Simulation summary

reaction MoH2Cp2* + H* → MoH2(Cp)* + CpH* on Mo(321) precovered with 10.8 H per nm², supercell area of 1.67 nm² | harmonic transition-state theory on r²SCAN+rVV10//rev-vdW-DF2 (remark: the same calculation in rev-vdW-DF2 missed its lab check on clean surfaces' barriers; an adsorbate's ring lies on the surface, and has nearly left its metal; a lower path, on which other bonds change too, may exist; only an estimate, as no saddle converged; may be too fast, as any rise to the separated fragments isn't counted) | log10 of the forward rate constant in s⁻¹ (200 °C, per site at unit coverages): -10.3 | log10 of the forward rate constant in s⁻¹ (300 °C, per site at unit coverages): -6.1 | log10 of the forward rate constant in s⁻¹ (400 °C, per site at unit coverages): -3.2
aqueous [Ge(C₆H₅O)(OH)₃(H₂O)] complex, trigonal bipyramidal, singlet, ligand bound by 1 phenolic O; ligand, in any protonation state: phenolate | ωB97M-V/SMD//B3LYP-D4 with no outer waters | Wiberg bond order from Ge to the ligand's phenolic O: 0.62 | lowest Wiberg bond order from Ge to hydroxide: 0.75 | highest Wiberg bond order from Ge to hydroxide: 0.76 | Wiberg bond order from Ge to water: 0.25
a 5-atom Zn cluster on bare GaN(10-10), unreacted with the surface | rev-vdW-DF2 (remark: the same calculation in r2SCAN+rVV10 missed its lab check) | energy of the heaped or upright form less the flat-lying form: 0.63 eV
AlH3(N(CH3)3) adsorbed on Al-terminated γ-TiAl(110) precovered with 17.5 Al per nm², supercell area of 1.37 nm² | rev-vdW-DF2 (remark: this method missed its lab check on clean surfaces) | adsorption energy (negative if bound): -1.32 eV | change in adsorption energy from the clean surface (positive if weaker): 0.58 eV
amorphous InGaZnO_x (In/Ga/Zn molar ratio 4/1/1), In atom (bonded to 6 O; 3.28 Å from the defect) at interstitial H (charge -1; as a hydroxyl; nearest metals In at 2.6 Å, In at 2.7 Å, In at 2.8 Å, Zn at 3.2 Å and In at 3.2 Å) | DFT-r2SCAN (remark: not checked against measurements; a learned potential made the glass; it may ionize in a larger cell; metals trap two of the electrons, and in HSE06 such forms are almost never as stable as charge +1; without the cell's charged background, about 0.2 eV higher per unit of positive charge; with the core hole its sign may differ) | initial-state In 1s binding-energy shift (relative to its element's mean in the defect-free film): 0.32 eV | initial-state In 1s binding-energy shift (relative to the same atom without the defect): -0.11 eV
α-quartz SiO₂ (P3₂21, trigonal), Hᵢ-Ge_Si complex, N↑ − N↓ equivalent to 1 μB at q = 0 and 0 μB at q = -1 | HISS (remark: it has rearranged away from the named sites; one charge is never the lowest (negative U)) | mass-weighted displacement ΔQ between the charge states (0/-1): 5.40 amu^½ Å | largest displacement of an atom between the charge states (0/-1): 0.46 Å
manganese on the boron site in freestanding monolayer h-BN | rev-vdW-DF2 (remark: depends on the cell's size; a lower bound, as the guest's own compounds aren't counted; not checked against measurements) | formation energy when neutral (B-rich, with Mn from α-Mn): 5.72 eV | formation energy when neutral (N-rich, with Mn from α-Mn): 3.17 eV
TiSi (Pnma, orthorhombic), interstitial Br (Brᵢ) diffusion, Br on the Si site with that atom kicked out in the ground state, along the fastest diffusion direction, [010], at 1 bar Br₂, assuming a dilute solution and no compound formation | r²SCAN+rVV10 + harmonic transition-state theory on rescaled r²SCAN geometries and vibrations (remark: not checked against measurements; the lowest interstitial has a host atom off its site, which may take a high barrier to reach; in the undisturbed crystal it would dissolve less, bind to vacancies more strongly and perhaps move faster; the small cell strains the interstitial, raising its energy; the small cell strains the saddle, raising its energy; one saddle of the network is mostly a move of host atoms, with an assumed prefactor; reaching this path from the most stable site may cost more) | log10 of the permeability in atoms/(m s) (100 °C): -90.1 | log10 of the permeability in atoms/(m s) (400 °C): -42.4 | log10 of the permeability in atoms/(m s) (800 °C): -20.2
hydrogen interstitial in melt-quenched amorphous InGaZnO₄ (270 K/ps), average for 6 sites where 1 In and 2 Zn surround the hydroxyl oxygen, Fermi energy at the conduction band edge, chemical potential set by ½H₂ | DFT-HSE06 (remark: a learned potential made the glass; not checked against measurements) | formation energy (charge +1): -0.88 eV
amorphous Cu₅₀Ta₅₀ with one added K atom, inserted into the largest voids, then relaxed, average over sites | DFT-r2SCAN (remark: a learned potential made the glass) | Bader charge of K (at rest): 0.57 e | Bader volume of K (at rest): 14.1 Å³ | magnetic moment of K (at rest): 0 μB | distance from K to its nearest atom (at rest): 2.61 Å
C2/CoAl(110) adsorption system (Al/Co-terminated, 14.3 Al/nm² preadsorbed), supercell area of 0.91 nm² | r²SCAN+rVV10//rev-vdW-DF2 (remark: the same calculation in rev-vdW-DF2 missed its lab check on clean surfaces; an adsorbed state may be short-lived; the slab's lower magnetic state isn't used) | formation energy (against CH4(g) and H2(g)): 4.13 eV
zinc-blende GaAs (F4̄3m, cubic), Cr_Ga, charge -1, spin 2, about Cs symmetry, nucleus: Ga with 4 As at 2.44 to 2.47 Å, 3.99 Å from the atom with the most spin, mean of 4 alike | PBEsol on HSE06 geometries (remark: the isotropic part lacks core polarization) | isotropic ⁶⁹Ga hyperfine coupling a: 33.4 MHz | axial ⁶⁹Ga hyperfine coupling b (A∥ = a + 2b): 0.45 MHz